Computed values

r2SCAN+rVV10 run on unpassivated, adsorbate-free Ge(001) surface, 2×1, reaction In(CH3)3(g) → In(CH3)2* + CH3* (dissociative adsorption; the two halves go to the two atoms of one dimer) at whichever two nearby dimer atoms give the lowest path (bare Ge and bare Ge), 2.56 nm² supercell finished: length of the new In-Ge bond in the product = 2.61 Å, length of the new C-Ge bond in the product = 1.97 Å